DFT results

| compound | symmetry | method | result |
|---|---|---|---|
| (100)-oriented perovskite strontium stannate surface | Pnma | DFT-PBEsol | surface energy per unit area 1.28 J m-2 |
| BiIn₂S₄ | P4/nnc | DFT-HSE06 | calculated E_g^dir 2.90 eV; calculated band gap with SOC 2.11 eV |